Computed values

Crystal, Case, Method, Remark, Result
reduced-density amorphous InGaZnO₄ (ρ = 4.75 g cm⁻³), "O atom (neighbours Zn at 1.86 Å (which has 4 O), In at 2.11 Å (5 O), In at 2.17 Å (3 O); 2.92 Å from the defect) at an O vacancy holding one H (charge -1; as H on metal; the missing O was bonded to 2 In, 1 Ga and 1 Zn; nearest metals Zn at 2.1 Å, Ga at 2.2 Å, In at 2.6 Å, Ga at 3.2 Å and In at 3.2 Å)", r²SCAN ΔSCF, "not checked against measurements; a learned potential made the glass; it may ionize in a larger cell; metals trap two of the electrons, and in HSE06 such forms are almost never as stable as charge +1; includes a lasting rearrangement of the glass; without the cell's charged background, about 0.2 eV higher per unit of positive charge", "O 1s chemical shift in binding energy, referenced to the average of all O sites in the defect-free film -1.39 eV"
o-Hf₀.₅Zr₀.₅O₂(100) on a-SiO₂, O atom (bonded to 2 Hf at 2.02 to 2.37 Å and 1 Zr at 2.05 Å; 4.2 Å from the defect's centre; 2.9 Å into the orthorhombic Hf0.5Zr0.5O2 from the interface) at interstitial H (charge -1; 4.1 Å into the orthorhombic Hf0.5Zr0.5O2 from the interface) in a stack, PBEsol ΔSCF on HSE06 geometries, atoms' shifts narrowly missed their lab check; one small model of the interface; the alloy is an ordered stand-in, "EB(O 1s, with defect) − EB(O 1s, same atom without defect) -0.04 eV; O 1s core-level shift in the initial-state approximation, with respect to the same atom in the absence of the defect -0.10 eV; contribution of final-state screening to the oxygen 1s XPS shift compared with the same atom without the defect 0.06 eV"
a-Al₂O₃/a-InGa₃Zn₂O₈ stack, "O atom (bonded to 1 H at 0.96 Å, 1 Al at 1.88 Å and 1 Ga at 1.97 Å; bonded to the added H; 0.4 Å into the amorphous Al2O3 from the interface) at an O vacancy with added 2 H (charge +2; 0.9 Å into the amorphous InGa3Zn2O8 from the interface) in a stack", HSE06 ΔSCF, atoms' shifts narrowly missed their lab check; one small model of the interface; includes a wider rearrangement of the stack, "EB(O 1s, with defect) − EB(O 1s, same atom without defect) 1.47 eV"
non-crystalline In–Ga–Zn oxide with [In]:[Ga]:[Zn] = 1:3:2, "O atom (neighbours Ga at 1.82 Å (which has 4 O), Zn at 1.94 Å (4 O), Zn at 1.98 Å (4 O); 2.89 Å from the defect) at an O vacancy (charge +2; the missing O was bonded to 3 Ga; nearest metals Ga at 2.3 Å, Ga at 2.6 Å, Ga at 2.8 Å, Ga at 2.8 Å and Zn at 2.9 Å)", r²SCAN ΔSCF, "not checked against measurements; a learned potential made the glass; without the cell's charged background, about 0.2 eV higher per unit of positive charge", "O 1s chemical shift in binding energy, referenced to the average of all O sites in the defect-free film 0.14 eV"
Al-doped HfO₂/SiO₂/Si(001), O atom (bonded to 2 Si at 1.64 to 1.65 Å with an angle of 144°; 1.6 Å from the defect's centre; at the Si/SiO2 interface at the channel's lower face) at a Si dangling bond (backed by two Si and one O) (charge 0; spin moment 1 μB; 0.5 Å into the Si from the Si/SiO2 interface at the channel's lower face) in a stack, HSE06 ΔSCF, atoms' shifts narrowly missed their lab check; one small model of the interface; the mean of any spin-split line, O 1s core-electron binding energy (CEBE) minus its mean inside the amorphous SiO₂ on the channel's top face without the defect -1.01 eV
a-HfO₂/a-SiO₂ stack, O atom (bonded to 1 H at 0.98 Å and 2 Si at 1.77 to 1.78 Å; bonded to the added H; 5.8 Å into the amorphous SiO2 from the interface) at interstitial H (charge +1; 5.7 Å into the amorphous SiO2 from the interface) in a stack, PBEsol ΔSCF on HSE06 geometries, atoms' shifts narrowly missed their lab check; one small model of the interface, "EB(O 1s, with defect) − EB(O 1s, same atom without defect) 3.50 eV; O 1s core-level shift in the initial-state approximation, with respect to the same atom in the absence of the defect 3.36 eV; contribution of final-state screening to the oxygen 1s XPS shift compared with the same atom without the defect 0.14 eV"
amorphous In-Ga-Zn oxide (In:Ga:Zn = 10:1:1), "O atom (neighbours In at 2.04 Å (which has 5 O), In at 2.22 Å (5 O), In at 2.24 Å (6 O); 2.84 Å from the defect) at an O vacancy holding one H (charge -1; as H on metal; the missing O was bonded to 4 In; nearest metals In at 2.2 Å, In at 2.4 Å, In at 2.5 Å, In at 2.6 Å and In at 2.6 Å)", HSE06 ΔSCF on r²SCAN geometries, "not checked against measurements; a learned potential made the glass; it may ionize in a larger cell; metals trap two of the electrons, and in HSE06 such forms are almost never as stable as charge +1; without the cell's charged background, about 0.2 eV higher per unit of positive charge", "O 1s chemical shift in binding energy, referenced to the average of all O sites in the defect-free film -0.23 eV"
non-crystalline In–Ga–Zn oxide with [In]:[Ga]:[Zn] = 1:1:2, "O atom (neighbours Zn at 1.98 Å (which has 3 O), In at 2.08 Å (6 O), In at 2.16 Å (6 O); 3.37 Å from the defect) at an O vacancy (charge 0; the missing O was bonded to 1 In and 2 Zn; nearest metals In at 1.8 Å, Zn at 1.8 Å, Zn at 2.2 Å, Zn at 2.8 Å and In at 3.4 Å)", r²SCAN ΔSCF, not checked against measurements; a learned potential made the glass, "O 1s chemical shift in binding energy, referenced to the average of all O sites in the defect-free film -1.10 eV"
a-In₂O₃, "O atom (of a hydroxyl; neighbours In at 2.27 Å (which has 6 O), In at 2.33 Å (6 O); H at 0.978 Å; 0.98 Å from the defect) at interstitial H (charge +1; as a hydroxyl; nearest metals In at 2.6 Å, In at 2.8 Å, In at 2.9 Å, In at 3.2 Å and In at 3.3 Å)", HSE06 ΔSCF on r²SCAN geometries, "a learned potential made the glass; without the cell's charged background, about 0.2 eV higher per unit of positive charge", "O 1s chemical shift in binding energy, referenced to the average of all O sites in the defect-free film 1.49 eV"
non-crystalline In–Ga–Zn oxide with [In]:[Ga]:[Zn] = 3:1:2, "O atom (neighbours Zn at 1.94 Å (which has 5 O), In at 2.00 Å (5 O), In at 2.08 Å (5 O); 3.76 Å from the defect) at interstitial H (charge -1; as H on metal; nearest metals In at 1.7 Å, Zn at 2.4 Å, Zn at 2.4 Å, Zn at 2.5 Å and In at 2.8 Å)", r²SCAN ΔSCF, "not checked against measurements; a learned potential made the glass; usually not the lowest form at this charge; without the cell's charged background, about 0.2 eV higher per unit of positive charge", "O 1s chemical shift in binding energy, referenced to the average of all O sites in the defect-free film -0.82 eV"
non-crystalline In–Ga–Zn oxide with [In]:[Ga]:[Zn] = 2:2:1, "O atom (neighbours In at 2.09 Å (which has 6 O), In at 2.14 Å (6 O), In at 2.15 Å (5 O), Zn at 2.15 Å (5 O)), defect-free, quenched sample 2", HSE06 ΔSCF on r²SCAN geometries, not checked against measurements; a learned potential made the glass, "O 1s chemical shift in binding energy, referenced to the average of all O sites in the defect-free film -0.01 eV"
monoclinic HfO2(010) between W(110) electrodes, O atom (bonded to 3 Hf at 2.03 to 2.15 Å; 4.4 Å into the monoclinic HfO2(010) from the electrode's outer plane) in a stack, r²SCAN ΔSCF, atoms' shifts narrowly missed their lab check; one small model of the interface; the shift's zero is unsure by a few tenths of an eV, O 1s peak shift towards higher binding energy from the average position in monoclinic HfO₂(010) at 3 to 5.5 Å from the metal surface 0.01 eV